DFT results

When HfScP2 (space group I41/amd, no. 141) is calculated with r2SCAN+SOC, the enthalpy of formation is -1.58 eV atom⁻¹. When MgHg4O5 (space group I4/m) is calculated with GGA-PBEsol, the enthalpy of formation is -0.72 eV atom⁻¹. We ran r²SCAN on Co3Rh3Ir3VTa2 (space group P-1, no. 2) and found that its enthalpy of formation is -0.42 eV atom⁻¹. We ran rSCAN on BiCuSF2 (space group Cmcm, no. 63) (remark: doubtful: it includes the strain energy of another functional's geometry) and found that its enthalpy of formation is -1.47 eV atom⁻¹. When Mn2Fe10CoNi (space group Amm2) is calculated with MACE-MPA-0 (machine-learned potential), the enthalpy of formation is 0.06 eV atom⁻¹. When SrLi2Se2 (space group P-3m1, no. 164) is calculated with HSE, the enthalpy of formation is -1.73 eV atom⁻¹. We ran DFT-LDA on HfZrTaTe4Se2 (space group Cm) (remark: doubtful: it includes the strain energy of another functional's geometry) and found that its enthalpy of formation is -0.81 eV atom⁻¹. When InSiO3 (space group P-31m, no. 162) is calculated with AM05 (remark: doubtful: it includes the strain energy of another functional's geometry), the enthalpy of formation is -1.89 eV atom⁻¹. When VP4 (space group C2/c) is calculated with r²SCAN, the enthalpy of formation is -0.41 eV atom⁻¹. We ran SevenNet-0 (machine-learned potential) on SnInTa6 (space group Pm-3, no. 200) and found that its enthalpy of formation is 0.01 eV atom⁻¹. We ran PET-OMat-S (machine-learned potential) on Cu4MnSe4 (space group I-42m) and found that its enthalpy of formation is -0.23 eV atom⁻¹. We ran HSE on CdK2GeSe2S2 (space group C2, no. 5) and found that its enthalpy of formation is -0.92 eV atom⁻¹. When Zr2NaAsTe2 (space group R-3m, no. 166) is calculated with PET-OMat-S (machine-learned potential), the enthalpy of formation is -1.06 eV atom⁻¹. We ran HSE on Cr2Rh2C (space group R-3m) (remark: doubtful: it includes the strain energy of another functional's geometry) and found that its enthalpy of formation is 0.31 eV atom⁻¹. We ran GGA-PBEsol on UKCsBr6 (space group F-43m, no. 216) and found that its enthalpy of formation is -1.65 eV atom⁻¹. We ran r²SCAN on TaZr2Te6 (space group C2/m, no. 12) (remark: doubtful: it includes the strain energy of another functional's geometry) and found that its enthalpy of formation is -0.81 eV atom⁻¹. When HfTaCN (space group R-3m) is calculated with HSE (remark: doubtful: it includes the strain energy of another functional's geometry), the enthalpy of formation is -1.17 eV atom⁻¹. We ran DFT-LDA on Zn4AuPd3Sr4 (space group Pm, no. 6) (remark: doubtful: it includes the strain energy of another functional's geometry) and found that its enthalpy of formation is -0.52 eV atom⁻¹. When Ti8Mn2Co5Rh (space group I4/mmm) is calculated with r²SCAN (remark: doubtful: it includes the strain energy of another functional's geometry), the enthalpy of formation is -0.40 eV atom⁻¹. We ran HSE on Cu2Al5 (space group I4/mmm) (remark: doubtful: it includes the strain energy of another functional's geometry) and found that its enthalpy of formation is -0.05 eV atom⁻¹. When Y8TeSeS8 (space group P-1, no. 2) is calculated with GGA-PBEsol, the enthalpy of formation is -2.03 eV atom⁻¹. We ran HSE on Sc3Ir2Co (space group P-3m1) (remark: doubtful: it includes the strain energy of another functional's geometry) and found that its enthalpy of formation is -1.02 eV atom⁻¹. We ran MACE-MPA-0 (machine-learned potential) on Ta3Nb2VN3 (space group Cm) and found that its enthalpy of formation is -0.87 eV atom⁻¹. We ran GGA-PBEsol on Ga2Ag2SSe3 (space group C2, no. 5) and found that its enthalpy of formation is -0.44 eV atom⁻¹.